Simulation summary

* Ti4V9 (space group R-3m): r2SCAN meta-GGA nearest-neighbour spacing d(V–V) 2.42 Å, nearest-neighbour spacing d(Ti–Ti) 2.47 Å, nearest-neighbour bond length d(Ti–V) 2.77 Å